Task: estimate the RPBE//r²SCAN+rVV10 result for the ligand transfer O* + BBr3 → O-BBr2* + Br*, which hands Br to a top Hf atom (originally bonded to 5 O) on bare a-HfO2 (simulation cell with a 1.19 nm² cross-section parallel to the surface) (remark: not checked against measurements; one patch of a glass that a learned potential made).
Answer: reactant adsorption energy before reaction (negative means binding) -0.80 eV and reaction energy referenced to the separated reactants -2.03 eV